First-principles data

| crystal | symmetry | case | method | remark | result |
|---|---|---|---|---|---|
| the reaction Ir(C2H4)2(Cp)* → Ir(cyclo[CCHCHCHCH])(C2H4)2* + H* on Si-terminated IrSi(011) (axes b < a < c) | - | - | harmonic transition-state theory on RPBE//rev-vdW-DF2 | - | log10 of the reverse reaction rate per site in s⁻¹ at unit coverages and 300 °C -2.7; log10 of the probability of reaction per surface impingement from the gas at 300 °C -16.1 |
| Sb adatom on free-standing h-BN monolayer containing a four-atom nanopore (one N and its three nearest neighbours) with one H attached to each of its 6 rim atoms | - | - | HSE06+rVV10 on r²SCAN+rVV10 geometries | the same calculation in r2SCAN+rVV10 missed its lab check | E_ads at the most favorable site, referenced to the isolated atom, positive for binding 0.23 eV; ΔE_TS for atom permeation, referenced to the gas-phase atom 2.27 eV; energy change from an adatom on the pristine sheet to the most stable site -0.06 eV; saddle-point energy for permeation through the sheet, relative to an adatom on the pristine sheet 2.44 eV |
| amorphous oxide with a metal composition of In:Ga:Zn = 2:2:1 | - | In atom (neighbours O at 2.12, 2.16, 2.21, 2.41, 2.50 and 2.55 Å; H at 1.92 Å; nearest metal Ga at 2.97 Å; 1.92 Å from the defect) at interstitial H (charge -1; as H on metal; nearest metals In at 1.9 Å, In at 2.0 Å, Ga at 2.8 Å, Ga at 3.0 Å and In at 3.3 Å) | r²SCAN ΔSCF | not checked against measurements; a learned potential made the glass; usually not the lowest form at this charge; without the cell's charged background, about 0.2 eV higher per unit of positive charge | ΔBE(In 3d) relative to the In mean in the defect-free film -0.02 eV |
| missing O atom near the interface of amorphous SiO2 with amorphous InGaZnO4 | - | site in the amorphous InGaZnO4 film, 4.2 Å off interface 1, bonds to 1 gallium and 2 indium | DFT-HSE06 | one site in one model; a metastable level; the glass itself may hold the carrier; not converged with the cell's size; this method missed its lab check | E_t − E_v (+1/0), a-InGaZnO4 2.22 eV; (+1/0) charge transition level below the CBM of amorphous InGaZnO4 0.40 eV; E_t − E_v (+1/0), a-SiO2 2.58 eV; (+1/0) charge transition level below the CBM of amorphous SiO2 4.89 eV |
| gas-phase dissociative electron attachment e⁻ + BMe2(SiCl3) → BMe(SiCl3) + CH3⁻ | - | - | B2GP-PLYP-D3(BJ)//ωB97X-D3(BJ) | not checked against measurements | 0 K thermochemical threshold energy 4.33 eV |
| gas-phase dissociation C2F5COF⁻ → C2F5 + FCO⁻ (much stretched) | - | parent molecule: pentafluoropropionyl fluoride | ωB97M-V//ωB97X-D3(BJ) | not checked against measurements | dissociation energy (T = 0 K) 2.01 eV |
| initially unpassivated molybdenum (100) surface with chlorine adsorbed to an areal density of 20.2 atoms/nm² | - | reaction 1/2 Cl2(g) → Cl(surface), periodic surface cell, 0.79 nm² in area | r²SCAN+rVV10 | this method missed its lab check; a rebuilt layer, which a real surface needn't reach; r2SCAN+rVV10's magnetism here may be an artefact | mean ΔE_rxn from zero up to this coverage -2.01 eV; interval-averaged reaction energy (coverage from 15.2/nm² to the current coverage) -0.89 eV |
| the gas-phase dissociative ionization e⁻ + GeMe3(NCO) → GeMe2(NCO)⁺ + CH3 + 2 e⁻ | - | - | PBE0-D3(BJ)//ωB97X-D3(BJ) | not checked against measurements | 0 K thermochemical threshold energy 10.14 eV |
| ZrN | #225 | vacancy-mediated migration of Ni, on the N sublattice, in a pair with one N vacancy | DFT-r2SCAN | not checked against measurements; activation energies built on it missed their lab check | activation energy for migration in three dimensions 3.09 eV; highest saddle-point energy for solute jumps, relative to the most stable solute–vacancy pair 2.72 eV |
| (010) facet of beta-phase Ga2O3 hydroxylated to 5.8 terminal and 5.8 bridging OH sites per nm² | - | band of the bend of OH bonded to Ga (the highest in wavenumber of 4 such; 2 modes per cell), computational cell 1.4 nm² in area | rev-vdW-DF2 | such values missed their lab check in r2SCAN+rVV10 | harmonic band position averaged over modes with intensities as weights 1026 cm-1 |
| hydroxylated alpha-Al2O3 (0001) carrying 15.3 × 10¹⁴ bridging OH/cm² | - | band of the rock of SiH3 bonded to O (the lower in wavenumber of 2 such; one mode per cell) at the reacting site after the step O-H* + SiH3(NSi2H6) → O-SiH3* + disilazane, computational cell 1.4 nm² in area | DFT-PBEsol | such values missed their lab check in r2SCAN+rVV10; the product may have lower forms | harmonic frequency 713 cm-1 |
| Ge (Fd-3m) with Ga on 3.12% of the Ge sites (1.4×10²¹ cm⁻³) | - | periodic array of neutral dopants, at the undoped r2SCAN lattice, no spin-orbit coupling, conduction band edge taken at L | HSE06 on r²SCAN geometries | this method missed its lab check; the band edge that is followed isn't the host's outermost in this method | calculated energy gap change of the dopant-free host with an equal number of holes in a homogeneous neutralizing background -0.017 eV |
| amino-functionalized (001) facet of monoclinic-phase HfO2, carrying 3.8 NH2 bridges and 3.8 OH bridges per nm² | - | surface O atom (bonded to 2 Hf, and to Hf of the adsorbate; accepting an H bond from O; 0.4 Å below the adsorbate-free surface's top heavy atom) beside the adsorbed product of the step N-H* + Hf(NMe2)4 → N-Hf(NMe2)3* + HNMe2, adsorbed at an areal density of 0.95/nm² | PBEsol ΔSCF on r²SCAN+rVV10 geometries | its lab check passed, but had no case like this; the surface is metastable, as it has a lower form; the product may have lower forms | oxygen 1s ionisation energy referred to the adsorbate-free surface's vacuum level after calibration against a single measured line 534.69 eV; E_B(O 1s) − E_B(substrate O 1s) -0.12 eV |
| the reaction Mo(CH3C(CH2)(CH3)N)* → Mo* + CH3C(CH2)(CH3)N* on Si-terminated tetragonal MoSi2(112) | - | - | harmonic transition-state theory on rev-vdW-DF2 | this method missed its lab check on barriers; the surface itself rearranges; no saddle, and the path may rise further | log10 of the reverse reaction rate per site in s⁻¹ at unit coverages and 300 °C 4.9 |
| CHCC adsorbed on the (010) surface of ScSi with mixed Sc/Si termination (lattice parameters c < a < b) | - | - | optB88-vdW//rev-vdW-DF2 | the same calculation in rev-vdW-DF2 missed its lab check; the program warned about an electronic state | reaction energy of formation from gaseous CH4 and gaseous H2 4.11 eV |
| the second intermediate in the aqueous cleavage of the Sc-N bond of Sc(OH)2(H2O)-NHSc(OH)2(H2O) (a cluster model of ScN) by H3PO4 | - | 3 further explicit waters, etchant at 1 mol/L, a path on which the metal first binds the new group; at this point: with the bond whole and a new group other than water on the metal | ωB97M-V/SMD//B3LYP-D4 | - | Wiberg bond order (WBO) of the scandium–nitrogen bond to the leaving group 0.44; IAO atomic charge at the Sc centre 1.36 e; IAO charge on the leaving N -1.00 e |